triclinic Nb4Ni2S8Te3Se (P1); r2SCAN+D3(BJ); density 5.335 g/cm^3; average nearest-neighbour interatomic distance 2.374 Å; cell length a 6.537 Å; b-axis length 6.685 Å; cell length c 9.258 Å; mean bond length at the Se site for 3-fold coordination 2.523 Å